Q: What does r2SCAN+U (on a learned potential's structures, which DFT didn't relax again where its forces were small, with any size correction from that potential's own relaxations) give for MgFeSiO4 olivine?
A: The lowest energy barrier for long-range migration of interstitial Cu is 0.811 eV.

Q: What does r2SCAN (on a learned potential's structures, which DFT didn't relax again where its forces were small, with any size correction from that potential's own relaxations) give for pyrochlore Pr2Zr2O7?
A: The lowest energy barrier for long-range migration of interstitial Cu is 1.07 eV.

Q: What does r2SCAN (on a learned potential's structures, which DFT didn't relax again where its forces were small, with any size correction from that potential's own relaxations) give for Hf3TiO8 in P-1?
A: The lowest energy barrier for long-range migration of interstitial Cu is 1.693 eV.

Task: estimate the r2SCAN+U (on a learned potential's structures, which DFT didn't relax again where its forces were small, with any size correction from that potential's own relaxations) result for β-Mn2V2O7 (remark: here with no correction for the supercell's size).
Answer: lowest energy barrier for long-range migration of interstitial Cu 0.281 eV

Q: What does r2SCAN (on a learned potential's structures, which DFT didn't relax again where its forces were small, with any size correction from that potential's own relaxations) give for zircon-type ScVO4?
A: The lowest energy barrier for long-range migration of interstitial Cu is 0.04 eV.

Q: What does r2SCAN (on a learned potential's structures, which DFT didn't relax again where its forces were small, with any size correction from that potential's own relaxations) give for SrGd2BeO5 in Pna21?
A: The lowest energy barrier for long-range migration of interstitial Cu is 0.961 eV.

Q: What does r2SCAN (on a learned potential's structures, which DFT didn't relax again where its forces were small, with any size correction from that potential's own relaxations) give for Ba2ZnTeO6 in R-3m (ion: Cu, by: interstitial, directions: 1) (remark: here with no correction for the supercell's size)?
A: The lowest energy barrier for long-range migration of interstitial Cu is 0.682 eV.

Task: estimate the r2SCAN (on a learned potential's structures, which DFT didn't relax again where its forces were small, with any size correction from that potential's own relaxations) result for TbTaO4 in I41/a.
Answer: lowest energy barrier for long-range migration of interstitial Cu 0.898 eV

Task: estimate the r2SCAN (on a learned potential's structures, which DFT didn't relax again where its forces were small, with any size correction from that potential's own relaxations) result for Ba3Ta2O7 in I4/mmm (ion: Cu, by: interstitial, directions: 1).
Answer: lowest energy barrier for long-range migration of interstitial Cu 0.54 eV

Q: What does r2SCAN (on a learned potential's structures, which DFT didn't relax again where its forces were small, with any size correction from that potential's own relaxations) give for AgTaN2 in I-42d?
A: The lowest energy barrier for long-range migration of interstitial Cu is 0.921 eV.

Q: What does r2SCAN (on a learned potential's structures, which DFT didn't relax again where its forces were small, with any size correction from that potential's own relaxations) give for La2Zr2O7 pyrochlore?
A: The lowest energy barrier for long-range migration of interstitial Cu is 1.168 eV.

Task: estimate the r2SCAN (on a learned potential's structures, which DFT didn't relax again where its forces were small, with any size correction from that potential's own relaxations) result for BiTiO3Br in C2/m (ion: Cu, by: interstitial, directions: 1).
Answer: lowest energy barrier for long-range migration of interstitial Cu 0.324 eV

Task: estimate the r2SCAN+U (on a learned potential's structures, which DFT didn't relax again where its forces were small, with any size correction from that potential's own relaxations) result for Ba3Fe10SnO20 in C2/m.
Answer: lowest energy barrier for long-range migration of interstitial Cu 0.738 eV

Task: estimate the r2SCAN+rVV10 (on a learned potential's structures, which DFT didn't relax again where its forces were small, with any size correction from that potential's own relaxations) result for Li2C2O4 in P21/c.
Answer: lowest energy barrier for long-range migration of interstitial Cu 0.489 eV

Q: What does r2SCAN (on a learned potential's structures, which DFT didn't relax again where its forces were small, with any size correction from that potential's own relaxations) give for Tb3GaO6 in Cmc21?
A: The lowest energy barrier for long-range migration of interstitial Cu is 0.666 eV.

Task: estimate the r2SCAN (on a learned potential's structures, which DFT didn't relax again where its forces were small, with any size correction from that potential's own relaxations) result for malayaite (CaSnSiO5).
Answer: lowest energy barrier for long-range migration of interstitial Cu 0.87 eV

Q: What does r2SCAN (on a learned potential's structures, which DFT didn't relax again where its forces were small, with any size correction from that potential's own relaxations) give for Mg2AsN3 in Cmc21?
A: The lowest energy barrier for long-range migration of interstitial Cu is 0.282 eV.

Q: What does r2SCAN (on a learned potential's structures, which DFT didn't relax again where its forces were small, with any size correction from that potential's own relaxations) give for LuGaO3 in P63cm?
A: The lowest energy barrier for long-range migration of interstitial Cu is 0.516 eV.

Task: estimate the r2SCAN (on a learned potential's structures, which DFT didn't relax again where its forces were small, with any size correction from that potential's own relaxations) result for Sr2LaSbO6 in P21/c (ion: Cu, by: interstitial, directions: 1).
Answer: lowest energy barrier for long-range migration of interstitial Cu 0.91 eV

Q: What does r2SCAN (on a learned potential's structures, which DFT didn't relax again where its forces were small, with any size correction from that potential's own relaxations) give for CaWO4 in I41/a?
A: The lowest energy barrier for long-range migration of interstitial Cu is 1.084 eV.

Q: What does r2SCAN+U (on a learned potential's structures, which DFT didn't relax again where its forces were small, with any size correction from that potential's own relaxations) give for MnGeO3 in C2/c?
A: The lowest energy barrier for long-range migration of interstitial Cu is 0.916 eV.

Task: estimate the r2SCAN (on a learned potential's structures, which DFT didn't relax again where its forces were small, with any size correction from that potential's own relaxations) result for Ti8O13 in R-3 (remark: here with no correction for the supercell's size).
Answer: lowest energy barrier for long-range migration of interstitial Cu 0.716 eV

Q: What does r2SCAN (on a learned potential's structures, which DFT didn't relax again where its forces were small, with any size correction from that potential's own relaxations) give for Mg2ZnO3 in Immm (ion: Cu, by: interstitial, directions: 1)?
A: The lowest energy barrier for long-range migration of interstitial Cu is 1.089 eV.

Task: estimate the r2SCAN (on a learned potential's structures, which DFT didn't relax again where its forces were small, with any size correction from that potential's own relaxations) result for melilite-type Ca2CoSi2O7 (ion: Cu, by: interstitial, directions: 1) (remark: here with no correction for the supercell's size).
Answer: lowest energy barrier for long-range migration of interstitial Cu 1.198 eV